{"compound": "silicon disulfide", "system": "(010)-oriented slab, about 12 Å thick, with Se for the outermost S", "method": "r²SCAN", "electron affinity [eV]": 3.92}
{"compound": "Pd4Cu3InSn", "space_group": "Cm", "method": "GGA-PBEsol", "calculated band gap [eV]": 0.00}
{"compound": "alpha-tin monosulfide", "system": "cobalt-on-tin substitution, 1 in 16", "measured": "undoped SnS (Pnma): band gap 1.1 eV", "method": "HSEsol", "calculated widest gap near the Fermi level [eV]": 1.286, "calculated gap between filled and empty levels [eV]": 1.286, "net spin moment of the cell [μB]": 3, "largest spin moment on one atom [μB]": 2.545}
{"compound": "Sr4NiPd3In4", "space_group": "Pm", "method": "r²SCAN", "density of states within about 0.4 eV of the Fermi level [states/eV per atom]": 0.541, "energy of mixing from SrPdIn and SrNiIn in the Pnma structure [meV/atom]": 0.368}
{"compound": "MoPt2Si2Ge", "system": "(010)-oriented slab, about 9 Å thick (on the ordered crystal's own axes), with Ni for the outermost Si", "method": "r²SCAN", "work function [eV]": 4.70}
{"compound": "RuTlF6", "space_group": "R-3m", "system": "(11-20) surface plane, 3.8 Å film", "method": "GGA-PBEsol", "surface energy [J/m²]": 0.07}
{"compound": "Co5Se8", "space_group": "I-4m2", "system": "neutral vacant selenium site (3-fold site), 26-atom cell, Co-rich", "method": "LDA", "remark": "doubtful: it includes the strain energy of another functional's geometry", "defect formation energy [eV]": 1.67}
{"compound": "ZrNi2Si2", "space_group": "I4/mmm", "system": "Mg substituting for Ni, 1 in 10", "method": "SOGGA", "substitution energy [eV]": 1.95}
{"compound": "GaAlS3", "space_group": "P1", "method": "SCAN", "calculated widest gap near the Fermi level [eV]": 1.546, "calculated gap between filled and empty levels [eV]": 1.546}
{"compound": "Cr2PtRh5", "space_group": "Fmm2", "system": "close pair", "method": "r²SCAN", "density of states within about 0.4 eV of the Fermi level [states/eV per atom]": 1.007, "spin polarisation near the Fermi level [%]": 26.91, "net spin moment of the cell [μB]": 7.545, "largest spin moment on one atom [μB]": 2.827, "interaction energy of the pair (negative for attraction) [eV]": 0.035}
{"compound": "Zr2TiTe6", "space_group": "C2/m", "system": "2D slab, 2 layers", "method": "r2SCAN+rVV10", "work function [eV]": 5.03}
{"compound": "Cd2Pt2SiGe", "space_group": "Pmc21", "method": "r²SCAN", "density [g/cm³]": 11.35, "mean distance to the nearest neighbour [Å]": 2.604, "lattice constant a [Å]": 3.855, "lattice constant b [Å]": 8.052, "lattice constant c [Å]": 6.746, "mean distance from Si to its 4 nearest neighbours [Å]": 2.485}
{"compound": "ZrTiZnGa", "space_group": "I-4m2", "system": "scandium-on-zirconium substitution, 1 in 8", "method": "r²SCAN", "substitution energy [eV]": -0.04}
{"compound": "MgCd4S3Se2", "space_group": "R3m", "method": "r2SCAN+D3(BJ)", "mean electron mass [electron masses]": 0.15}
{"compound": "Ge6SnTe8", "space_group": "R-3", "system": "2D slab, 1 layer", "method": "N12", "electron affinity [eV]": 4.57}
{"compound": "K2WO3S", "space_group": "P-1", "method": "HSE", "lattice constant a [Å]": 13.04, "lattice constant b [Å]": 6.240, "lattice constant c [Å]": 7.803}